DFT results

At the hybrid DFT (HSE06) level, a S substitutional on Se (next to 1 Mn and 3 Sb) in monoclinic Mn1 Sb4 Se7 (space group C2/m) (substitution level 1/21) (remark: not the ground state) shows a net magnetic moment of the simulation cell (spin only) of 15 μB and a maximum site-projected spin moment of 4.486 μB.
According to DFT (PBEsol), rhombohedral Cu1 In1 Sn1 (space group R-3m) has a calculated electronic band gap of 0.0 eV.